{"formula": "Pt5Co3", "sg": "Cmmm, orthorhombic", "xc": "r2SCAN+SOC", "MAE per unit volume [MJ/m³]": 0.43, "MCA energy [meV per magnetic atom]": 0.10, "anisotropy field [T]": 1.3, "κ (magnetic hardness)": 0.86, "theoretical limit of the magnetic energy product (BH)_max [kJ/m³]": 146}
{"formula": "In2Pd5Mn", "sg": "Fmmm, orthorhombic", "xc": "r2SCAN+SOC", "MAE per unit volume [MJ/m³]": 0.038, "MCA energy [meV per magnetic atom]": 0.031}
{"formula": "Li3GdP2", "sg": "P-3m1", "xc": "r2SCAN+SOC", "MAE per unit volume [MJ/m³]": -0.62, "MCA energy [meV per magnetic atom]": -0.38}
{"formula": "Ru4MnV3", "sg": "Pmmm, orthorhombic", "xc": "r2SCAN+SOC", "MAE per unit volume [MJ/m³]": 0.036, "MCA energy [meV per magnetic atom]": 0.024}
{"formula": "VCr2AlS6", "sg": "R3, rhombohedral", "xc": "r2SCAN+SOC", "MAE per unit volume [MJ/m³]": -0.083, "MCA energy [meV per magnetic atom]": -0.030}
{"formula": "HfFe3Co8Ga4", "sg": "R-3m", "xc": "r2SCAN+SOC", "MAE per unit volume [MJ/m³]": 0.17, "MCA energy [meV per magnetic atom]": 0.018, "anisotropy field [T]": 0.41, "κ (magnetic hardness)": 0.45, "theoretical limit of the magnetic energy product (BH)_max [kJ/m³]": 196}
{"formula": "C14H32B2MnO18", "sg": "P-1", "xc": "r2SCAN+SOC", "MAE per unit volume [MJ/m³]": 0.0019}
{"formula": "Ru2FeZr3", "sg": "P4/mmm, tetragonal", "xc": "r2SCAN+SOC", "MAE per unit volume [MJ/m³]": -0.058, "MCA energy [meV per magnetic atom]": -0.037}
{"formula": "Zr2MnNa5F15", "sg": "Cmcm, orthorhombic", "xc": "r2SCAN+SOC", "MAE per unit volume [MJ/m³]": 0.0059, "MCA energy [meV per magnetic atom]": 0.011}
{"formula": "Cu5PtNi6", "sg": "Immm, orthorhombic", "xc": "r2SCAN+SOC", "MAE per unit volume [MJ/m³]": 0.89, "MCA energy [meV per magnetic atom]": 0.13, "anisotropy field [T]": 8.2, "κ (magnetic hardness)": 3.87, "theoretical limit of the magnetic energy product (BH)_max [kJ/m³]": 15}
{"formula": "HfFeGa", "sg": "Amm2", "xc": "r2SCAN+SOC", "MAE per unit volume [MJ/m³]": 1.45, "MCA energy [meV per magnetic atom]": 0.42}
{"formula": "Ir5Co", "sg": "Cmmm, orthorhombic", "xc": "r2SCAN+SOC", "MAE per unit volume [MJ/m³]": 3.60, "MCA energy [meV per magnetic atom]": 1.9}
{"formula": "ZnCo2ZrHf", "sg": "Imm2, orthorhombic", "xc": "r2SCAN+SOC", "MAE per unit volume [MJ/m³]": 0.10, "MCA energy [meV per magnetic atom]": 0.025}
{"formula": "VFe5Si4", "sg": "P4/mmm", "xc": "r2SCAN+SOC", "MAE per unit volume [MJ/m³]": 0.027, "MCA energy [meV per magnetic atom]": 0.0088}
{"formula": "ZnIrCoNb", "sg": "F-43m, cubic", "xc": "r2SCAN+SOC", "MAE per unit volume [MJ/m³]": -0.45, "MCA energy [meV per magnetic atom]": -0.16}
{"formula": "MnPd3In2", "sg": "P4/mmm", "xc": "r2SCAN+SOC", "MAE per unit volume [MJ/m³]": -0.22, "MCA energy [meV per magnetic atom]": -0.14}
{"formula": "CaMnB4", "sg": "Cmmm", "xc": "r2SCAN+SOC", "MAE per unit volume [MJ/m³]": 0.032, "MCA energy [meV per magnetic atom]": 0.012}
{"formula": "AlFeNb", "sg": "Amm2, orthorhombic", "xc": "r2SCAN+SOC", "MAE per unit volume [MJ/m³]": 0.072, "MCA energy [meV per magnetic atom]": 0.020, "anisotropy field [T]": 0.70, "κ (magnetic hardness)": 1.16, "theoretical limit of the magnetic energy product (BH)_max [kJ/m³]": 14}
{"formula": "CoNi15Zn4", "sg": "P4/mmm", "xc": "r2SCAN+SOC", "MAE per unit volume [MJ/m³]": 0.23, "MCA energy [meV per magnetic atom]": 0.019, "anisotropy field [T]": 1.1, "κ (magnetic hardness)": 1.00}
{"formula": "MnC4N6", "sg": "P42/mnm, tetragonal", "xc": "r2SCAN+SOC", "MAE per unit volume [MJ/m³]": 0.014, "MCA energy [meV per magnetic atom]": 0.016}
{"formula": "NiPt", "sg": "R-3m", "xc": "r2SCAN+SOC", "MAE per unit volume [MJ/m³]": 3.52, "MCA energy [meV per magnetic atom]": 0.59, "anisotropy field [T]": 18, "κ (magnetic hardness)": 4.30, "theoretical limit of the magnetic energy product (BH)_max [kJ/m³]": 48}
{"formula": "CuRhNi2", "sg": "I4/mmm, tetragonal", "xc": "r2SCAN+SOC", "MAE per unit volume [MJ/m³]": -0.30, "MCA energy [meV per magnetic atom]": -0.029}
{"formula": "MnF3", "sg": "P321, trigonal", "xc": "r2SCAN+SOC", "MAE per unit volume [MJ/m³]": -0.0084, "MCA energy [meV per magnetic atom]": -0.0025}
{"formula": "Ti3MnTe6", "sg": "R-3, rhombohedral", "xc": "r2SCAN+SOC", "MAE per unit volume [MJ/m³]": -0.66, "MCA energy [meV per magnetic atom]": -0.27}
{"formula": "Zn2Ni6Mn", "sg": "Fmmm, orthorhombic", "xc": "r2SCAN+SOC", "MAE per unit volume [MJ/m³]": 0.20, "MCA energy [meV per magnetic atom]": 0.043, "anisotropy field [T]": 0.67, "κ (magnetic hardness)": 0.66, "theoretical limit of the magnetic energy product (BH)_max [kJ/m³]": 117}
{"formula": "Ga3Ni12Co", "sg": "P4/mmm, tetragonal", "xc": "r2SCAN+SOC", "MAE per unit volume [MJ/m³]": 0.27, "MCA energy [meV per magnetic atom]": 0.050, "anisotropy field [T]": 1.4, "κ (magnetic hardness)": 1.20, "theoretical limit of the magnetic energy product (BH)_max [kJ/m³]": 47}
{"formula": "Fe2B", "sg": "Fddd, orthorhombic", "xc": "r2SCAN+SOC", "MAE per unit volume [MJ/m³]": 0.0033, "MCA energy [meV per magnetic atom]": 0.0003, "observed": "Fe2B (tetragonal, I4/mcm): magnetic anisotropy constant = -0.43 MJ/m³ (293 K)"}
{"formula": "Mn4MoTi3", "sg": "P4/mmm, tetragonal", "xc": "r2SCAN+SOC", "MAE per unit volume [MJ/m³]": -0.054, "MCA energy [meV per magnetic atom]": -0.018}
{"formula": "Ga2Rh3V", "sg": "P4/mmm, tetragonal", "xc": "r2SCAN+SOC", "MAE per unit volume [MJ/m³]": 0.027, "MCA energy [meV per magnetic atom]": 0.014}
{"formula": "AlFe8Ti3", "sg": "P3m1, trigonal", "xc": "r2SCAN+SOC", "MAE per unit volume [MJ/m³]": 0.048, "MCA energy [meV per magnetic atom]": 0.0059}
{"formula": "ScV4Si3", "sg": "Amm2", "xc": "r2SCAN+SOC", "MAE per unit volume [MJ/m³]": 0.081, "MCA energy [meV per magnetic atom]": 0.014}
{"formula": "Ir9RuCo2", "sg": "P4/mmm, tetragonal", "xc": "r2SCAN+SOC", "MAE per unit volume [MJ/m³]": 0.75, "MCA energy [meV per magnetic atom]": 0.39}